First-principles data

* NbPtCu4 (F-43m): AM05 enthalpy of formation -0.17 eV/atom
* Cu2ZnI4 (I-42m): HSE06 hybrid DFT enthalpy of formation -0.61 eV/atom
* Hf2CSe (R-3m): HSE06 hybrid DFT (remark: doubtful: it includes the strain energy of another functional's geometry) enthalpy of formation -1.22 eV/atom
* ordered Ba0.5Sr0.5As (P-6m2): RPA@r²SCAN enthalpy of formation -1.24 eV/atom